gaseous Zn(tmeda)(C3F5O2)(Et) (C3F5O2 has SMILES O=C([O-])C(F)(F)C(F)(F)F), from the crystal with space group P21/c, 4 formula units per primitive cell | rev-vdW-DF2 | permanent electric dipole moment (μ) 9.27 D | average Zn–O bond length 2.000 Å | average Zn–C bond length 1.970 Å | average Zn–N bond length 2.225 Å
gaseous W(NO), name: nitrosyltungsten | ωB97M-V without VV10//ωB97X-D3(BJ) (remark: a ground state's spin is unsure; spin-contaminated) | net dipole moment 5.19 D
gaseous Al(NMe2)(OH)2 | PBE0-D3(BJ) | magnitude of the dipole moment 1.34 D | energy of the highest occupied molecular orbital -6.31 eV | computed HOMO–LUMO gap 5.62 eV | ZPE 288.4 kJ/mol | standard molar entropy at 298 K 381 J/(mol K) | ω of the strongest IR band (harmonic) 2979 cm⁻¹
gaseous ScCp2(CF3) | PBE0-D3(BJ) | magnitude of the dipole moment 2.99 D | energy of the highest occupied molecular orbital -6.92 eV | computed HOMO–LUMO gap 5.38 eV | ZPE 476.5 kJ/mol | standard molar entropy at 298 K 499 J/(mol K) | ω of the strongest IR band (harmonic) 814 cm⁻¹